{"compound": "tetragonal Pd₃Cu₂(110) slab", "space_group": "P4/mmm, tetragonal", "system": "7.7 Å thick", "method": "r2SCAN meta-GGA", "remark": "doubtful", "mean density of states in a window of roughly ±0.2 eV centred on EF [states/eV per atom]": 0.993}
{"compound": "orthorhombic Si₈C₇Ge", "space_group": "Amm2, orthorhombic", "system": "neutral carbon vacancy (site 4 of 4), 32-atom supercell, referenced to the pure elements", "method": "PET-OMat-S (machine-learned potential)", "formation energy [eV]": 2.21}
{"compound": "tetragonal V₇Ge", "space_group": "I4/mmm, tetragonal", "system": "neutral antisite germanium on the vanadium sublattice (site 2 of 3), 32-atom supercell, Ge-rich conditions", "method": "PET-OMAD-S (machine-learned potential)", "formation energy [eV]": -1.31}
{"compound": "LuSn₂", "system": "thin film exposing the (001) face, ca. 8 Å thick", "method": "HSE06 hybrid DFT", "calculated E_gap [eV]": 0.00}
{"compound": "hexagonal SrTa₄O₁₁", "space_group": "P6₃22, hexagonal", "system": "palladium replacing tantalum (site 1 of 2), site fraction 1/8", "method": "r2SCAN meta-GGA", "net μ_spin per cell [μB]": 1, "largest on-site spin moment [μB]": 0.260}
{"compound": "CuHgF5", "space_group": "C2/m", "system": "Cd substituting for Hg, 1 in 4", "method": "HSE06 hybrid DFT", "remark": "doubtful: the cell isn't fully relaxed", "calculated largest energy gap near the Fermi level [eV]": 2.348, "calculated energy of the lowest unoccupied state relative to the highest occupied state [eV]": 2.348, "net μ_spin per cell [μB]": 0.000, "largest on-site spin moment [μB]": 1.301}
{"compound": "CoSi4", "space_group": "I4/mmm", "system": "Ni substituting for Co, 1 in 5", "method": "r2SCAN meta-GGA", "a-axis lattice constant [Å]": 3.727, "c [Å]": 10.09, "⟨dNN⟩ (dopant site, 8-fold coordination) [Å]": 2.314, "ΔV_atom/V_atom [%]": 0.563}
{"compound": "trigonal Hf₃ZrS₇Se", "space_group": "P3m1, trigonal", "system": "phosphorus replacing sulfur (site 1 of 7), site fraction 1/28", "method": "r2SCAN+D3(BJ)", "a-axis lattice constant [Å]": 3.656, "c [Å]": 23.44, "⟨dNN⟩ (dopant site, 3-fold coordination) [Å]": 2.575, "ΔV_atom/V_atom [%]": -0.814}
{"compound": "rhombohedral CsInF₃", "space_group": "R3̄, rhombohedral", "system": "oxygen replacing fluorine, site fraction 1/18", "method": "DFT (PBEsol)", "remark": "doubtful", "net μ_spin per cell [μB]": 0.125, "largest on-site spin moment [μB]": 0.023}
{"compound": "Pt₄Ni₅", "system": "thin film exposing the (100) face, ≈8-Å-thick layer, film plane {110} in the underlying cubic frame, outermost Ni exchanged for Co", "method": "r2SCAN meta-GGA", "magnetization M [μB per atom]": 0.93}
{"compound": "monoclinic HfNb₂TiO₈", "space_group": "C2, monoclinic", "system": "neutral oxygen vacancy (next to 1 Hf and 2 Nb), 36-atom host supercell", "method": "r2SCAN meta-GGA", "mean radial shift ⟨Δr⟩ of the defect's first neighbours (negative if inward) [Å]": -0.036, "displacement d_max of the most displaced host atom [Å]": 0.104}
{"compound": "hexagonal SrPd₂In", "space_group": "P6₃/mmc, hexagonal", "system": "neutral argon in an interstitial position, 32-atom host supercell", "method": "r2SCAN meta-GGA", "displacement d_max of the most displaced host atom [Å]": 0.529}
{"compound": "Fe2PtB2", "space_group": "P4/mbm", "method": "r2SCAN+SOC", "mean density of states in a window of roughly ±0.4 eV centred on EF [states/eV per atom]": 0.591, "largest on-site spin moment [μB]": 2.710, "maximum on-site orbital magnetic moment (absolute value) [μB]": 0.047}
{"compound": "rhombohedral CBiO₃", "space_group": "R3̄m, rhombohedral", "system": "2D sheet, 2 ML", "method": "r2SCAN+D3(BJ)", "calculated E_gap [eV]": 2.57}
{"compound": "chromium gallium carbide MAX phase", "system": "lead replacing gallium, site fraction 1/8", "method": "HSE06 hybrid DFT", "mean density of states in a window of roughly ±0.4 eV centred on EF [states/eV per atom]": 0.234, "DOS spin polarization near EF [%]": 44.62, "net μ_spin per cell [μB]": 45.46, "largest on-site spin moment [μB]": 2.863}
{"compound": "triclinic Pd₈PtTe₆", "space_group": "P1, triclinic", "system": "dopants on mutually distant sites", "method": "optB86b-vdW", "remark": "doubtful: it includes the strain energy of another functional's geometry", "pairwise interaction energy ΔE_int (positive = repulsive) [eV]": 0.088}